First-principles data

Q: What does r2SCAN+rVV10 on rescaled rev-vdW-DF2 geometries give for arsenic replacing one silicon atom in the topmost atomic plane of the nickel/silicon-terminated (010) surface of NiSi (lattice constants ordered b < a < c) (remark: the same calculation in rev-vdW-DF2 missed its lab check on pure metals)?
A: The E_form(As_Si) with respect to AsH3(g) − 3/2 H2(g) and solid Si is -1.17 eV and the segregation energy relative to the equivalent site 5.0 Å below the surface (negative if this site is favored) is -1.22 eV.

Task: estimate the BEEF-vdW on rescaled rev-vdW-DF2 geometries result for a substitutional Pt atom in the top layer of Mo(100) (remark: the same calculation in rev-vdW-DF2 missed its lab check on pure metals).
Answer: formation energy of substitutional Pt on the Mo site (referenced to the elemental solids) -1.62 eV and segregation energy relative to the equivalent site 4.6 Å below the surface (negative if this site is favored) -1.86 eV

Task: estimate the r2SCAN+rVV10 on rescaled rev-vdW-DF2 geometries result for one oxygen atom incorporated substitutionally on the silicon sublattice of TiSi2 (C54 phase) 0.5 Å below the Si/Ti-terminated (131) surface (indexed with a < b < c, O off-site after relaxation) (remark: the same calculation in rev-vdW-DF2 missed its lab check on pure metals).
Answer: reaction energy for substituting O for Si, consuming H2O(g) and releasing H2(g) and Si(s) -0.28 eV and segregation energy relative to the equivalent site 4.6 Å below the surface (negative if this site is favored) -2.01 eV

Q: What does BEEF-vdW on rescaled rev-vdW-DF2 geometries give for B in place of one Al atom 4.2 Å below the Al/Ni-terminated NiAl(110) surface (remark: the same calculation in rev-vdW-DF2 missed its lab check on pure metals)?
A: The E_form(B_Al) with respect to BH3(g) − 3/2 H2(g) and solid Al is 1.31 eV.

Task: estimate the RPBE on rescaled rev-vdW-DF2 geometries result for O in place of one Mo atom 4.6 Å below the Mo/Si-terminated tetragonal MoSi2(110) surface (O relaxes off the site) (remark: the same calculation in rev-vdW-DF2 missed its lab check on pure metals).
Answer: reaction energy for substituting O for Mo, consuming H2O(g) and releasing H2(g) and Mo(s) 4.27 eV

Task: estimate the BEEF-vdW on rescaled rev-vdW-DF2 geometries result for Al-doped Ru(10-11) (one substitutional dopant, site 4.4 Å below the surface) (remark: the same calculation in rev-vdW-DF2 missed its lab check on pure metals).
Answer: formation energy of substitutional Al on the Ru site (referenced to the elemental solids) -0.72 eV

Q: What does rev-vdW-DF2 give for Al/Ir-terminated IrAl(110) with one Al atom 2.2 Å below the surface replaced by Zr (remark: this method missed its lab check on pure metals)?
A: The formation energy of substitutional Zr on the Al site (referenced to the elemental solids) is 0.28 eV and the segregation energy relative to the equivalent site 4.4 Å below the surface (negative if this site is favored) is -0.35 eV.

Task: estimate the BEEF-vdW on rescaled rev-vdW-DF2 geometries result for Br-doped Rh(110) (one substitutional dopant, site 5.2 Å below the surface) (remark: the same calculation in rev-vdW-DF2 missed its lab check on pure metals).
Answer: incorporation energy of Br in place of Rh (Br supplied by gaseous HBr minus ½ H2, displaced atom going to crystalline Rh) 3.08 eV

Task: estimate the r2SCAN+rVV10 on rescaled rev-vdW-DF2 geometries result for a substitutional Mo atom in the top layer of Cu(100) (remark: the same calculation in rev-vdW-DF2 missed its lab check on pure metals; magnetic, but relaxed without spin).
Answer: formation energy of substitutional Mo on the Cu site (referenced to the elemental solids) 2.64 eV and segregation energy relative to the equivalent site 5.4 Å below the surface (negative if this site is favored) 0.79 eV

Q: What does BEEF-vdW on rescaled rev-vdW-DF2 geometries give for one As-for-Si substitution 3.0 Å deep in NiSi2(111) with Si termination (remark: the same calculation in rev-vdW-DF2 missed its lab check on pure metals)?
A: The E_form(As_Si) with respect to AsH3(g) − 3/2 H2(g) and solid Si is 0.14 eV and the segregation energy relative to the equivalent site 4.6 Å below the surface (negative if this site is favored) is 0.02 eV.

Task: estimate the BEEF-vdW on rescaled rev-vdW-DF2 geometries result for the Ga_Al defect in the topmost plane of the Al-terminated (100) surface of RuAl (remark: the same calculation in rev-vdW-DF2 missed its lab check on pure metals).
Answer: E_form(Ga_Al) with respect to GaH3(g) − 3/2 H2(g) and solid Al -1.03 eV and segregation energy relative to the equivalent site 5.8 Å below the surface (negative if this site is favored) -0.44 eV

Q: What does rev-vdW-DF2 give for the Zn_Si defect at a site 2.1 Å beneath the Ru/Si-terminated (110) surface of CsCl-structured RuSi (remark: this method missed its lab check on pure metals)?
A: The formation energy of substitutional Zn on the Si site (referenced to the elemental solids) is 1.05 eV and the segregation energy relative to the equivalent site 4.2 Å below the surface (negative if this site is favored) is 0.29 eV.

Task: estimate the RPBE on rescaled rev-vdW-DF2 geometries result for C in place of one Co atom 4.3 Å below the Co/Si-terminated CoSi(100) surface (C relaxes off the site) (remark: the same calculation in rev-vdW-DF2 missed its lab check on pure metals; the clean slab may be magnetic; run without spin, though it may be magnetic).
Answer: formation energy of substitutional C from gaseous CH4, yielding 2 H2(g) and ferromagnetic bulk Co 5.83 eV

Task: estimate the RPBE on rescaled rev-vdW-DF2 geometries result for Ge in place of one Nb atom 0.7 Å below the Si-terminated NbSi2(10-12) surface (Ge relaxes off the site) (remark: the same calculation in rev-vdW-DF2 missed its lab check on pure metals; a host atom moved far off its site).
Answer: formation energy of substitutional Ge on the Nb site (referenced to the elemental solids) 1.93 eV and segregation energy relative to the equivalent site 4.1 Å below the surface (negative if this site is favored) -2.38 eV

Task: estimate the BEEF-vdW on rescaled rev-vdW-DF2 geometries result for Sn in place of one Si atom 3.1 Å below the Ni-terminated δ-Ni2Si(100) surface (axes b < a < c) (remark: the same calculation in rev-vdW-DF2 missed its lab check on pure metals; the clean slab may be magnetic).
Answer: Sn-for-Si substitution energy vs. α-Sn(s) and Si(s) 1.76 eV

Task: estimate the DFT (r2SCAN) result for Mo on Ti's site in amorphous Ti42Si8N50 (mean over sites) (remark: not checked against measurements; a learned potential made the glass).
Answer: E_f of the substitutional defect relative to bulk Mo and bulk Ti 2.40 eV

Q: What does RPBE on rescaled rev-vdW-DF2 geometries give for a substitutional Cu atom in the topmost atomic layer of the stepped Ir(211) surface (remark: the same calculation in rev-vdW-DF2 missed its lab check on pure metals)?
A: The formation energy of substitutional Cu on the Ir site (referenced to the elemental solids) is -0.44 eV and the segregation energy relative to the equivalent site 4.6 Å below the surface (negative if this site is favored) is -0.98 eV.

Q: What does BEEF-vdW on rescaled rev-vdW-DF2 geometries give for Al/Sc-terminated Al3Sc(111) with one Al atom 4.9 Å below the surface replaced by H (H sits at the side of the vacancy, whose formation is included) (remark: the same calculation in rev-vdW-DF2 missed its lab check on pure metals)?
A: The substitution energy (H taken from gaseous ½ H2, Al returned to solid Al) is 1.79 eV.

Q: What does BEEF-vdW on rescaled rev-vdW-DF2 geometries give for substitutional Nb at the Co site 3.8 Å below the Si-terminated CoSi2(111) surface (Nb moves off-site on relaxation) (remark: the same calculation in rev-vdW-DF2 missed its lab check on pure metals; the thin clean slab is slightly more stable with its upper planes slid)?
A: The ΔE for host + Nb(s) → host with Nb replacing one Co + Co(s, ferromagnetic) is 1.90 eV.